First-principles data

amorphous InGaZnO4 of low density (5.24 g/cm³), O atom (bonded to 1 In, 1 Ga and 1 Zn at 1.83 to 2.04 Å), defect-free, quenched sample 8 / r²SCAN with semicore states (remark: such values missed their lab check; a learned potential made the glass) / ¹⁷O QCC (C_Q): 6.06 MHz